First-principles data

PBE+D3 predicts that a sheet of SrBi2O4 has a conduction band minimum below the vacuum level of 1.95 eV.